Simulation summary

HISS predicts that tin on the gallium site with added hydrogen near the interface of a-Al2O3 on a-InGaZnO4 (d_int = 0.6 Å (in a-InGaZnO4, from interface #1)) (remark: one site in one model; includes a wider rearrangement of the stack; not checked against measurements) has a binding energy Eb referenced to an isolated H atom, positive for a bound state, with the defect charge unchanged at +1 of 1.58 eV and an E_bind of H (isolated-atom reference, positive = stable against loss of the atom), EF at the amorphous InGaZnO4 CBM of 2.97 eV. r2SCAN meta-GGA predicts that Ti on Zn's site with added H near the interface of amorphous Al2O3 on amorphous InGaZn4O7 (2.3 Å into the amorphous InGaZn4O7 from interface 1) (remark: one site in one model; includes a wider rearrangement of the stack; not checked against measurements) has an energy released on binding a free H atom, with the Fermi level at the valence-band maximum of amorphous InGaZn4O7 of 3.90 eV, an energy released on binding a free H atom, with the Fermi level at mid-gap of amorphous InGaZn4O7 of 3.24 eV and an E_bind of H (isolated-atom reference, positive = stable against loss of the atom), EF at the amorphous InGaZn4O7 CBM of 2.58 eV. HSE06 hybrid DFT predicts that W on Ga's site with added H near the interface of amorphous Al2O3 on amorphous InGa3Zn2O8 (0.6 Å into the amorphous InGa3Zn2O8 from interface 1) (remark: one site in one model; includes a wider rearrangement of the stack; not checked against measurements) has a binding energy Eb referenced to an isolated H atom, positive for a bound state, with the defect charge unchanged at +2 of 2.67 eV and a binding energy Eb referenced to an isolated H atom, positive for a bound state, with the defect charge unchanged at +1 of 2.47 eV. HISS gives O vacancy with added H near the amorphous SiO2/amorphous InGaZnO4 interface (model 2) (d_int = 5.7 Å (in a-SiO2, from interface #1)) (remark: one site in one model; not checked against measurements) a binding energy Eb referenced to an isolated H atom, positive for a bound state, with the defect charge unchanged at +1 of 4.03 eV, a binding energy Eb referenced to an isolated H atom, positive for a bound state, with the defect charge unchanged at 0 of 1.13 eV and an E_bind of H (isolated-atom reference, positive = stable against loss of the atom), EF at the amorphous InGaZnO4 CBM of 1.33 eV. HISS predicts that a Si dangling bond (backed by two C and one N) with added H near the interface of nitrided SiO2 on 4H-SiC(11-20) (Δz = 0.7 Å into 4H-SiC from interface 2) (remark: one site in one model; a lower structure may be missing; the same calculation in HSE06 missed its lab check) has a binding energy Eb referenced to an isolated H atom, positive for a bound state, with the defect charge unchanged at 0 of 3.99 eV, an energy gained on binding a free H atom with the Fermi level at the top of the 4H-SiC valence band of 2.33 eV, an E_bind(H) (isolated-atom reference, exothermic positive, EF at midgap of 4H-SiC) of 3.99 eV and an energy gain on capture of a neutral H atom from vacuum (Fermi level at the 4H-SiC conduction-band minimum, positive if exothermic) of 3.55 eV. HSE06 hybrid DFT gives a Si dangling bond (backed by three O) with added H near the interface of SiO2 on Si(001) (d_int = 3.1 Å (in a-SiO2, from interface #1)) (remark: one site in one model; a lower structure may be missing; this method missed its lab check) a binding energy Eb referenced to an isolated H atom, positive for a bound state, with the defect charge unchanged at 0 of 4.29 eV, a H binding energy with respect to the isolated atom, Fermi energy at the valence-band edge of Si (positive if binding is favourable) of 4.03 eV, a hydrogen binding energy referenced to the free atom for a Fermi level in the middle of the silicon band gap (positive when bound) of 4.29 eV and an energy required to remove H as a free atom with EF at the bottom of the Si conduction band of 4.29 eV. HISS predicts that a Si dangling bond (backed by three O) with added H near the interface of SiO2 on Si0.75Ge0.25(110) strained to Si (d_int = 4.3 Å (in a-SiO2, from interface #2)) (remark: one site in one model; a lower structure may be missing; the same calculation in HSE06 missed its lab check) has a binding energy Eb referenced to an isolated H atom, positive for a bound state, with the defect charge unchanged at 0 of 4.32 eV, a binding energy with respect to free atomic hydrogen (positive if favorable) for a Fermi level at the Si0.75Ge0.25 valence band edge of 3.53 eV, a binding energy relative to an isolated H atom with the Fermi level at midgap of Si0.75Ge0.25 (positive = bound) of 4.11 eV and a binding energy with respect to free atomic hydrogen for a Fermi level at the Si0.75Ge0.25 conduction-band edge (positive means favourable) of 4.32 eV. HSE06 hybrid DFT predicts that an O vacancy with added H near the interface of amorphous HfO2 on amorphous InGaZn4O7 (1.8 Å into the amorphous HfO2 from interface 1) (remark: one site in one model; the defect moves or rebonds away from this site; a lower structure may be missing; the passivant doesn't stay bonded at the defect; not checked against measurements) has an energy released on binding a free H atom, with the Fermi level at the valence-band maximum of amorphous InGaZn4O7 of 5.39 eV, an energy released on binding a free H atom, with the Fermi level at mid-gap of amorphous InGaZn4O7 of 4.15 eV and an E_bind of H (isolated-atom reference, positive = stable against loss of the atom), EF at the amorphous InGaZn4O7 CBM of 2.91 eV. HSE06 hybrid DFT gives a near-interface O vacancy with incorporated H in the Al2O3/Si(001) stack (0.2 Å into the amorphous Al2O3 from interface 1, the upper (001) face of Si against Al2O3) (remark: one site in one model; its depth differs with its charge; not checked against measurements) an energy required to remove H as a free atom with EF at the bottom of the Si conduction band of 1.77 eV. HSE06 hybrid DFT predicts that near-interfacial V_O defect with one H atom added, a-HfO2 on a-InGa3Zn2O8 (d_int = 1.4 Å (in a-InGa3Zn2O8, from interface #1)) (remark: one site in one model; includes a wider rearrangement of the stack; a lower structure may be missing; the passivant doesn't stay bonded at the defect; not checked against measurements) has a binding energy Eb referenced to an isolated H atom, positive for a bound state, with the defect charge unchanged at +2 of 1.33 eV. r2SCAN meta-GGA gives Sn on Ga's site with added H near the interface of amorphous HfO2 on amorphous InGaZnO4 (2.9 Å into the amorphous InGaZnO4 from interface 1) (remark: one site in one model; not checked against measurements) an energy released on binding a free H atom, with the Fermi level at the valence-band maximum of amorphous InGaZnO4 of 4.63 eV, an energy released on binding a free H atom, with the Fermi level at mid-gap of amorphous InGaZnO4 of 3.88 eV and an E_bind of H (isolated-atom reference, positive = stable against loss of the atom), EF at the amorphous InGaZnO4 CBM of 3.12 eV. r2SCAN meta-GGA predicts that W on In's site with added H near the interface of amorphous HfO2 on amorphous In3GaZn2O8 (3.0 Å into the amorphous In3GaZn2O8 from interface 1) (remark: one site in one model; the passivant doesn't stay bonded at the defect; not checked against measurements) has a binding energy Eb referenced to an isolated H atom, positive for a bound state, with the defect charge unchanged at +3 of 2.46 eV, an energy released on binding a free H atom, with the Fermi level at the valence-band maximum of amorphous In3GaZn2O8 of 3.94 eV, an energy released on binding a free H atom, with the Fermi level at mid-gap of amorphous In3GaZn2O8 of 3.35 eV and an E_bind of H (isolated-atom reference, positive = stable against loss of the atom), EF at the amorphous In3GaZn2O8 CBM of 2.76 eV. HSE06 hybrid DFT gives an N dangling bond (backed by three Ga) with added H near the interface of Al2O3 on GaN(0001) (1.3 Å deep in GaN, interface 2, N-face (000-1) GaN/Al2O3) (remark: one site in one model; a lower structure may be missing; not checked against measurements) a binding energy Eb referenced to an isolated H atom, positive for a bound state, with the defect charge unchanged at 0 of 4.85 eV, a binding energy with respect to free atomic hydrogen (positive if favorable) for a Fermi level at the GaN valence band edge of 4.85 eV, a binding energy relative to an isolated H atom with the Fermi level at midgap of GaN (positive = bound) of 4.73 eV and a binding energy with respect to free atomic hydrogen for a Fermi level at the GaN conduction-band edge (positive means favourable) of 3.12 eV. HISS predicts that an N vacancy with added H near the interface of pseudomorphic Al0.25Ga0.75N on GaN(0001) (1.6 Å into the GaN from interface 1, the Ga face, (0001), of GaN against Al0.25Ga0.75N) (remark: one site in one model; the passivant doesn't stay bonded at the defect; not checked against measurements) has a binding energy Eb referenced to an isolated H atom, positive for a bound state, with the defect charge unchanged at +2 of 3.45 eV, a binding energy with respect to free atomic hydrogen (positive if favorable) for a Fermi level at the GaN valence band edge of 2.54 eV and a binding energy relative to an isolated H atom with the Fermi level at midgap of GaN (positive = bound) of 2.28 eV. HSE06 hybrid DFT predicts that Al on In's site with added H near the interface of amorphous Al2O3 on bixbyite In2O3(001) (1.1 Å into the bixbyite In2O3 from interface 1) (remark: one site in one model; not checked against measurements) has a binding energy Eb referenced to an isolated H atom, positive for a bound state, with the defect charge unchanged at +1 of 5.32 eV, a binding energy relative to an isolated H atom (positive when bound) with the Fermi level at the valence band maximum of bixbyite In2O3 of 4.55 eV, a hydrogen binding energy referenced to the isolated atom (Fermi energy at the center of the bixbyite In2O3 bandgap, positive if favorable) of 4.81 eV and a binding energy relative to an isolated H atom with the Fermi level at the conduction band minimum of bixbyite In2O3 (positive = bound) of 3.51 eV. HISS gives an O dangling bond (back-bonded to two Al atoms) with added H near the amorphous Al2O3/monolayer MoS2 interface (d_int = 2.1 Å (in a-Al2O3, from interface #2)) (remark: one site in one model; a lower structure may be missing; not checked against measurements) a binding energy Eb referenced to an isolated H atom, positive for a bound state, with the defect charge unchanged at 0 of 5.45 eV, a binding energy (positive if bound) relative to a free H atom (Fermi level at the VBM of monolayer MoS2) of 5.45 eV, a binding energy (positive if bound) relative to a free H atom (Fermi level at mid-gap of monolayer MoS2) of 4.80 eV and a binding energy (positive if bound) relative to a free H atom (Fermi level at the CBM of monolayer MoS2) of 3.73 eV. HSE06 hybrid DFT gives an N dangling bond (backed by two Si) with added H near the interface of SiO2 on Si3N4 (5.1 Å into the amorphous Si3N4 from interface 1) (remark: one site in one model; a lower structure may be missing; not checked against measurements) a binding energy Eb referenced to an isolated H atom, positive for a bound state, with the defect charge unchanged at 0 of 4.76 eV, an energy released on binding a free H atom, with the Fermi level at the valence-band maximum of amorphous Si3N4 of 4.76 eV, an energy released on binding a free H atom, with the Fermi level at mid-gap of amorphous Si3N4 of 3.81 eV and an E_bind of H (isolated-atom reference, positive = stable against loss of the atom), EF at the amorphous Si3N4 CBM of 0.62 eV. r²SCAN+rVV10 gives a Se vacancy with added H near the interface of amorphous HfO2 on monolayer WSe2 (1.6 Å into the monolayer WSe2 from interface 1) (remark: one site in one model; not checked against measurements) a binding energy Eb referenced to an isolated H atom, positive for a bound state, with the defect charge unchanged at 0 of 2.62 eV, a binding energy Eb referenced to an isolated H atom, positive for a bound state, with the defect charge unchanged at -1 of 2.71 eV, a binding energy Eb referenced to an isolated H atom, positive for a bound state, with the defect charge unchanged at -2 of 2.59 eV, a binding energy (positive if bound) relative to a free H atom (Fermi level at mid-gap of monolayer WSe2) of 2.62 eV and a binding energy (positive if bound) relative to a free H atom (Fermi level at the CBM of monolayer WSe2) of 2.71 eV. HISS predicts that a Si dangling bond (backed by two Si and one O) with added H near the interface of HfO2 on Si(001) (0.5 Å into the Si from interface 1, the upper (001) face of Si against HfO2) (remark: one site in one model; a lower structure may be missing; the same calculation in HSE06 missed its lab check) has a binding energy Eb referenced to an isolated H atom, positive for a bound state, with the defect charge unchanged at 0 of 3.67 eV, a H binding energy with respect to the isolated atom, Fermi energy at the valence-band edge of Si (positive if binding is favourable) of 3.25 eV, a hydrogen binding energy referenced to the free atom for a Fermi level in the middle of the silicon band gap (positive when bound) of 3.67 eV and an energy required to remove H as a free atom with EF at the bottom of the Si conduction band of 3.63 eV. HISS gives an N dangling bond (backed by three Ga) with added H near the interface of SiO2 on the polar faces of Al0.25Ga0.75N (1.1 Å into the Al0.25Ga0.75N from interface 2, the N face, (000-1), of Al0.25Ga0.75N against SiO2) (remark: one site in one model; the defect moves or rebonds away from this site; a lower structure may be missing; not checked against measurements) a binding energy Eb referenced to an isolated H atom, positive for a bound state, with the defect charge unchanged at +1 of 3.48 eV and a binding energy with respect to free atomic hydrogen (positive if favorable) for a Fermi level at the Al0.25Ga0.75N valence band edge of 3.48 eV. HSE06 hybrid DFT gives near-interfacial V_O defect with one H atom added, a-HfO2 on a-In2O3 (d_int = 0.6 Å (in a-In2O3, from interface #1)) (remark: one site in one model; the passivant doesn't stay bonded at the defect; not checked against measurements) a binding energy Eb referenced to an isolated H atom, positive for a bound state, with the defect charge unchanged at +1 of 4.17 eV. HISS gives Cl on S's site with added H near the interface of amorphous HfO2 on monolayer MoS2 (1.3 Å from interface 1, on the MoS2 monolayer side) (remark: one site in one model; includes a wider rearrangement of the stack; its depth differs with its charge; not checked against measurements) a binding energy (positive if bound) relative to a free H atom (Fermi level at the CBM of monolayer MoS2) of 2.22 eV. HSE06 hybrid DFT gives Al on In's site with added H near the interface of amorphous Al2O3 on amorphous In3GaZn2O8 (0.1 Å into the amorphous Al2O3 from interface 1) (remark: one site in one model; its depth differs with its charge; not checked against measurements) a binding energy Eb referenced to an isolated H atom, positive for a bound state, with the defect charge unchanged at +2 of 4.01 eV and an energy released on binding a free H atom, with the Fermi level at the valence-band maximum of amorphous In3GaZn2O8 of 5.10 eV.